According to vdW-DF-C09, the (110) surface of V4MoPt5 (space group P4/mmm) (3.8 Å film) has a work function of 4.5 eV. At the PBEsol level, V6Mo2Mn (space group C2/m) (remark: without LO-TO splitting) shows a highest Γ-point phonon frequency of 306 cm^-1. According to rVV10, P substituting for Te (site 2 of 2) in Pt2SSe2Te (space group Pm) (1 in 4) has a substitution energy E_sub of 0.2 eV. At the HISS level, the (110) CaSn2S5 surface (space group P-1) (film 7.7 angstroms in thickness) shows a theoretical minimum direct band gap of 1.994 eV. According to vdW-DF2, In3GaTe4 (space group Cmmm) has a mean density of states in a window of roughly ±0.4 eV centred on EF of 0.433 states/eV per atom. According to r²SCAN, the (010) Ag3SF2 surface (space group Immm) (film 7.3 angstroms in thickness) has a work function of 5.2 eV. At the r2SCAN+D3(BJ) level, InGaSTe (space group P-3m1) shows a V/N of 28 A^3/atom. At the TASK level, the (110) BaCd surface (space group Pm-3m) (film 14.7 angstroms in thickness) shows a work function of 1.8 eV. According to r²SCAN, neutral V_{Al} in Ba2SrAl2As4 (space group P-1) (supercell size: 36 atoms) has a mean outward NN displacement Δr around the defect of 0.341 Å and a displacement d_max of the most displaced host atom of 0.882 Å. According to SOGGA11, P_{Te} (site 4 of 4) in Ta2NbMoTe8 (space group Imm2) (12.5% P-doped) (remark: doubtful: the cells may differ in a second way, such as a distortion that only some of them made, so their differences needn't come from the stated change) has a mean density of states in a window of roughly ±0.4 eV centred on EF of 0.561 states/eV per atom. At the HISS level, Pd_{Ni} (next to 4 Co and 4 Ni) in Y2Co5Ni5 (space group Pmmm) (site fraction 1/10) (remark: doubtful: the cells may be in different spin or electronic states, so their differences needn't come from the stated change) shows a mean density of states in a window of roughly ±0.4 eV centred on EF of 0.269 states/eV per atom, an electron spin polarization in an energy window around EF of -2.74 %, a total spin magnetic moment of the cell of 23.17 μ_B and a maximum site-projected spin moment of 2.149 μ_B. At the r2SCAN+SOC level, the (101) Mg3RhAg2 surface (space group P4/mmm) (film 9.1 angstroms in thickness) shows a work function of 3.8 eV. At the r²SCAN level, the (001) BaCuAs surface (space group P213) (film 16.5 angstroms in thickness) shows an ionization potential (IP) of 2.9 eV. According to PBEsol, the (11-20) Th2N2S surface (space group P-3m1) (film 15.9 angstroms in thickness) has a surface energy γ of 1.3 J/m^2. According to r²SCAN, Zr2AlSi2 (space group C2/c) has a formation energy per atom of -0.8 eV/atom. According to HSE06, the (010) surface of Y2IrSi (space group Amm2) (4.1 Å film) has a mean density of states in a window of roughly ±0.2 eV centred on EF of 0.808 states/eV per atom.